1. La3FeO6 (Cmc21): r²SCAN+U largest atomic magnetic moment 3.74 Bohr magnetons, Js 0.37 T, energy of the lowest non-ferromagnetic order relative to the ferromagnetic state 1 meV per magnetic atom
2. Sm4HgS2 (Cmcm): r²SCAN+rVV10 (remark: 4f moments left out; the magnetic order is undecided) magnetization M 0.11 μ_B/atom
3. TmCoO3 (Pnma), (001)-oriented surface, non-spin-polarized: r²SCAN+U surface energy per unit area 2.00 J/m^2
4. Mg2SeS (P-4m2): r²SCAN+rVV10 compression modulus 56 GPa
5. Fe2TcAl (Fm-3m): DFT (r2SCAN) magnetisation with non-collinear order allowed 0.00 T, energy of the FM state above the lowest magnetic order (collinear or noncollinear) 145 meV per magnetic atom
6. Sr3CrN3 (P63/m): DFT (r2SCAN) E_f -0.98 eV per atom
7. BaCdPF (P4/nmm): DFT (r2SCAN) compression modulus 53 GPa
8. K2LiRuH6 (P-3m1): DFT (r2SCAN) compression modulus 17 GPa
9. diamond-cubic Ge (Fd-3m): hybrid DFT (HSE06) calculated bandgap energy 0.80 eV
10. Cu2Zn3O2(AsO4)2 (P-1): r²SCAN+U+rVV10 E_f -1.38 eV per atom
11. Mg3NiO4 (Pm-3m), transition: Néel: HSE06 fit to orders mean-field Néel temperature T_N from HSE06 energy mapping 481 K, θCW (HSE06, fit to magnetic configurations) -546 K, magnon bandwidth from HSE06 energy mapping 123 meV, spin-wave velocity (HSE06, total-energy mapping) 45.0 km/s
12. BaHf(BO3)2 (R-3c), (0001)-oriented surface: DFT (r2SCAN) ionisation energy 4.19 eV
13. Cs2Na(CO3)F (C2): DFT (r2SCAN) V/N 19.0 A^3/atom
14. ScPO4·2H2O (P21/c), (11-1)-oriented surface: r²SCAN+rVV10 surface energy per unit area 0.62 J/m^2
15. PbZrO4 (P2/c): r²SCANh calculated minimum direct energy gap 3.38 eV, mass density 7.73 g cm⁻³, decomposition energy (negative if stable) 34 meV atom⁻¹
16. In3AsTe3 (Cm): r²SCAN+rVV10 mass density 5.68 g cm⁻³, decomposition energy (negative if stable) 9 meV atom⁻¹, cohesive energy 3.04 eV per atom
17. Ca3Ti2O7 (Cmc21): DFT (r2SCAN) magnetization M 0.00 μ_B/atom
18. erythrite (Co3(AsO4)2·8H2O): the RPA on the spins' coupling (on r²SCAN+U's orbitals) (remark: too small to rank the orders) E_AFM − EFM (RPA) -1 meV per magnetic atom
19. Ni2SiO4 spinel, (100)-oriented surface: r²SCAN+U (remark: may be polar) surface energy per unit area 2.41 J/m^2
20. RhCu3H (Imma): DFT (r2SCAN) magnetization M 0.00 μ_B/atom
21. spinel CoRh2O4: r²SCAN+U V/N 11.1 A^3/atom
22. Ir6Ga3Sn2B2 (P-62m): DFT (r2SCAN) shear elastic modulus 94 GPa, elastic modulus 244 GPa
23. Ba3ErMn2O9 (P63/mmc), (10-13)-oriented surface: DFT (r2SCAN) surface energy per unit area 1.12 J/m^2
24. Mn2Te3O8 (C2/c), (110)-oriented surface: r²SCAN+U surface energy per unit area 0.39 J/m^2
25. Hg3Te2Cl2 (I213): r²SCAN+rVV10 mass density 7.63 g cm⁻³, decomposition energy (negative if stable) -58 meV atom⁻¹, cohesive energy 1.96 eV per atom [experiment: density 7.12 g/cm³ (powder)]
26. CaAu2Cd5 (Immm): DFT (PBEsol) magnetization M 0.00 μ_B/atom
27. Y2MnS4 (Cmc21), (130)-oriented surface: DFT (r2SCAN) surface energy per unit area 0.60 J/m^2
28. Ca2Mg2As2O (I4/mmm): diffusion Monte Carlo on cohesion (with LDA's fixed nodes, against r²SCAN+rVV10) ΔE_coh (DMC − DFT) -0.33 eV per atom
29. BaLa2S4 (I-42d): hybrid DFT (HSE06) magnetization M 0.00 μ_B/atom
30. Mg4ZnO5 (I4/m): hybrid DFT (HSE06) magnetization M 0.00 μ_B/atom
31. SrCuBi (P63/mmc): the RPA on the volume (on r²SCAN's orbitals) equilibrium volume V0 within the random phase approximation (RPA) 27.11 A^3/atom
32. NiAs-type MnSe, (20-21)-oriented surface: DFT (r2SCAN) surface energy per unit area 0.60 J/m^2